substitutional Pd at a top-layer Al site of the Al-terminated γ-TiAl(110) surface, planes indexed using the cell with four atoms / rev-vdW-DF2 / height of the palladium atom over the uppermost atoms of the pristine surface -0.17 Å / off-site relaxation distance of palladium 0.17 Å / r(Pd–nearest Al) 2.58 Å / r(Pd–nearest Ti) 2.74 Å / q_Bader(Pd) -1.45 e / maximum host-atom displacement 0.08 Å
single Pd-for-Co substitution 0.2 Å under the mixed Al–Co termination of CoAl(110) / rev-vdW-DF2 / height of the palladium atom over the uppermost atoms of the pristine surface -0.04 Å / off-site relaxation distance of palladium 0.16 Å / r(Pd–nearest Al) 2.53 Å / r(Pd–nearest Co) 2.87 Å / q_Bader(Pd) -1.81 e / maximum host-atom displacement 0.10 Å